DFT results

1. w-AlN:Lu with Lu at 8.33% of cation sites, (0001) film, +1% epitaxial strain, one Al₄₄Lu₄N₄₈ SQS supercell: GGA-PBEsol (remark: not checked against measurements) lattice constant a 3.196 Å, lattice constant c 4.976 Å
2. rutile TiO2, (001) film at 0% biaxial strain, space group P42/mnm, the ideal rutile cell's axes a ≤ b: DFT-LDA (remark: not checked against measurements) lattice constant a 4.552 Å, lattice constant b 4.552 Å, lattice constant c 2.919 Å, volume per formula unit 30.24 Å³
3. BeRh (Pm-3m): RPBE lattice constant a 2.7981 Å [expt.: a = 2.739 Å (CsCl type, X-ray diffraction)]
4. w-AlN:Fe with Fe at 16.7% of cation sites, stress-free, Al₄₀Fe₈N₄₈ SQS supercell, one configuration: DFT-LDA (remark: not checked against measurements; an electronic state is unsure) lattice constant a 3.102 Å, lattice constant c 4.963 Å
5. Gd-doped rocksalt AlN with 16.7% of the cation sites substituted, stress-free, Al₄₀Gd₈N₄₈ SQS supercell, one configuration: r²SCAN+rVV10 (remark: not checked against measurements) lattice constant a 4.267 Å
6. polar orthorhombic (Pca21) ZrO2 with Nd on 12.5% of the cation sites and compensating vacancies on 3.12% of the O sites, stress-free, one quasi-random Zr28Nd4O62 cell: r²SCAN+rVV10 (remark: not checked against measurements; the polar phase is strongly distorted) lattice constant a 5.257 Å, lattice constant b 5.133 Å, lattice constant c 5.175 Å
7. wurtzite-type Al₀.₇₅Sc₀.₂₅N containing Zr at 18.8% of cation sites and charge-balancing cation vacancies at 6.25% of cation sites, stress-free, Al₂₄Sc₁₂Zr₉N₄₈ SQS supercell, one configuration: r²SCAN+rVV10 (remark: not checked against measurements) lattice constant a 3.424 Å, lattice constant c 4.675 Å
8. ZB Al₀.₈₃Sc₀.₁₇N containing 2.08% indium (cation basis), stress-free, Al₃₉Sc₈InN₄₈ SQS supercell, one configuration: r²SCAN (remark: not checked against measurements) lattice constant a 4.466 Å
9. ZB Al₀.₈₃Sc₀.₁₇N containing 8.33% yttrium (cation basis), stress-free, Al₃₆Sc₈Y₄N₄₈ SQS supercell, one configuration: DFT-LDA (remark: not checked against measurements) lattice constant a 4.487 Å
10. ZB AlN containing 33.3% gallium (cation basis), stress-free, Al₃₂Ga₁₆N₄₈ SQS supercell, one configuration: r²SCAN+rVV10 lattice constant a 4.406 Å
11. rock salt ZnO with Mg on 50% of the cation sites, stress-free, one quasi-random Zn24Mg24O48 cell: DFT-LDA (remark: not checked against measurements) lattice constant a 4.188 Å
12. wurtzite Al0.67Sc0.33N with Zn on 4.17% of the cation sites and Ti on 4.17% of the cation sites, stress-free, one quasi-random Al28Sc16Ti2Zn2N48 cell: HSE (remark: not checked against measurements) lattice constant a 3.280 Å, lattice constant c 4.999 Å
13. oxygen-deficient Dy-doped rutile TiO₂ (2 Ti-site Dy and 1 O vacancy in 16 f.u.), lowest-energy arrangement identified, zero stress, space group P1, ideal rutile cell setting with a ≤ b: DFT-LDA (remark: not checked against measurements; the rutile cell is partly reconstructed; the rutile cell can't hold a distortion that may lower it) lattice constant a 4.586 Å, lattice constant b 4.607 Å, lattice constant c 3.014 Å, volume per formula unit 31.81 Å³, largest deviation of a cell angle from 90° 2.8 degrees
14. ZB Al₀.₈₃Sc₀.₁₇N containing 2.08% gadolinium (cation basis), stress-free, Al₃₉Sc₈GdN₄₈ SQS supercell, one configuration: DFT-LDA (remark: not checked against measurements) lattice constant a 4.438 Å
15. Y-doped rocksalt GaN with 25% of the cation sites substituted, stress-free, Ga₃₆Y₁₂N₄₈ SQS supercell, one configuration: r²SCAN+rVV10 (remark: not checked against measurements) lattice constant a 4.466 Å
16. wurtzite Al0.75Sc0.25N with B on 12.5% of the cation sites, stress-free, one quasi-random Al30Sc12B6N48 cell: DFT-LDA (remark: not checked against measurements) lattice constant a 3.180 Å, lattice constant c 4.794 Å
17. Ni₄W (I4/m): r²SCAN lattice constant a 5.682 Å, lattice constant c 3.517 Å [expt.: a = 5.73, c = 3.533 Å (β, D1a MoNi4-type)]
18. Pca2₁ HfO₂ with Y on 6.25% and Nb on 6.25% of the cation sites, stress-free, Hf₂₈Y₂Nb₂O₆₄ SQS supercell, one configuration: r²SCAN+rVV10 (remark: not checked against measurements) lattice constant a 5.240 Å, lattice constant b 5.030 Å, lattice constant c 5.056 Å
19. rocksalt SrO/BaO (111) superlattice, alternating 2 and 1 cation layers, zero stress, space group P-3m1, pseudocubic axes with a ≤ b ≤ c: DFT-LDA (remark: not checked against measurements) lattice constant a 5.192 Å, lattice constant b 5.192 Å, lattice constant c 5.192 Å, volume per formula unit 34.99 Å³, largest deviation of a cell angle from 90° 0.3 degrees
20. wurtzite AlN co-doped with Zn (16.7% of cation sites) and Hf (16.7% of cation sites), (0001) film, -2% epitaxial strain, one Al₃₂Zn₈Hf₈N₄₈ SQS supercell: DFT-LDA (remark: not checked against measurements) lattice constant a 3.129 Å, lattice constant c 5.105 Å
21. Pca2₁ HfO₂ with 6.25% Sr on cation sites, compensated by vacancies on 3.12% of O sites, stress-free, Hf₃₀Sr₂O₆₂ SQS supercell, one configuration: r²SCAN+rVV10 (remark: not checked against measurements) lattice constant a 5.258 Å, lattice constant b 5.021 Å, lattice constant c 5.094 Å
22. perovskite modification of RbTaO₃, stress-free, space group Amm2, pseudocubic axes a ≤ b ≤ c: GGA-PBEsol (remark: its symmetry isn't settled; one mode may be slightly unstable) lattice constant a 4.019 Å, lattice constant b 4.036 Å, lattice constant c 4.038 Å, volume per formula unit 65.49 Å³
23. (N + F)-doped rutile TiO₂ (16-f.u. cell, O sites substituted with 1 N and 1 F), lowest arrangement found, stress-free, space group Fmm2, the ideal rutile cell's axes a ≤ b: GGA-PBEsol (remark: not checked against measurements) lattice constant a 4.603 Å, lattice constant b 4.603 Å, lattice constant c 2.947 Å, volume per formula unit 31.22 Å³, largest deviation of a cell angle from 90° 0.6 degrees
24. Al₃Pd₂ (P-3m1), D513 structure: r²SCAN lattice constant a 4.214 Å, lattice constant c 5.160 Å [expt.: a = 4.22, c = 5.15 Å (Ni2Al3 type (D5_13), hexagonal, X-ray diffraction)]
25. planar-constrained hexagonal h-AlN with 4.17% of the cations replaced by B, pinned to the wurtzite polymorph's (0001) surface mesh, biaxial in-plane strain of +2%, cation disorder from a single Al₄₆B₂N₄₈ SQS: GGA-PBEsol (remark: not checked against measurements) lattice constant a 3.153 Å, lattice constant c 4.366 Å
26. polar orthorhombic (Pca21) HfO2 with Mg on 6.25% of the cation sites and compensating vacancies on 3.12% of the O sites, (001) film at +2% biaxial strain, one quasi-random Hf30Mg2O62 cell: GGA-PBEsol (remark: not checked against measurements) lattice constant a 5.307 Å, lattice constant b 5.123 Å, lattice constant c 5.000 Å
27. GaN, layered hexagonal, buckling suppressed by constraint, cation-site dopants Mg (4.17%) and Si (4.17%), stress-free, Ga₄₄Mg₂Si₂N₄₈ SQS supercell, one configuration: r²SCAN+rVV10 (remark: not checked against measurements) lattice constant a 3.302 Å, lattice constant c 4.657 Å
28. wurtzite GaN co-doped with Sr (8.33% of cation sites) and Si (8.33% of cation sites), stress-free, Ga₄₀Sr₄Si₄N₄₈ SQS supercell, one configuration: r²SCAN (remark: not checked against measurements) lattice constant a 3.224 Å, lattice constant c 5.256 Å
29. Sr-doped rocksalt Zn₀.₆₇Mg₀.₃₃O with 8.33% of the cation sites substituted, stress-free, Zn₂₈Mg₁₆Sr₄O₄₈ SQS supercell, one configuration: DFT-LDA (remark: not checked against measurements) lattice constant a 4.283 Å
30. Be-substituted rocksalt MgO (5 Be_Mg per 16-f.u. cell), lowest-energy configuration found, zero stress, space group P1, pseudocubic axes with a ≤ b ≤ c: GGA-PBEsol (remark: not checked against measurements; the rock-salt cell is probably only metastable) lattice constant a 4.151 Å, lattice constant b 4.153 Å, lattice constant c 4.203 Å, volume per formula unit 18.08 Å³, largest deviation of a cell angle from 90° 2.2 degrees
31. Pca2₁ Hf₀.₅Zr₀.₅O₂ with 6.25% Y on cation sites, compensated by vacancies on 1.56% of O sites, (001) film, -3% epitaxial strain, one Hf₁₅Zr₁₅Y₂O₆₃ SQS supercell: r²SCAN+rVV10 (remark: not checked against measurements) lattice constant a 5.104 Å, lattice constant b 4.903 Å, lattice constant c 5.199 Å
32. superlattice built from repeated rutile TiO₂/HfO₂ (001) bilayers, alternating blocks of 2 and 1 cation planes, no applied stress, P21/c, directions indexed on the ideal rutile cell, taking a ≤ b: GGA-PBEsol (remark: not checked against measurements; the rutile cell can't hold a distortion that may lower it; functionals give different space groups) lattice constant a 4.674 Å, lattice constant b 4.676 Å, lattice constant c 3.034 Å, volume per formula unit 33.15 Å³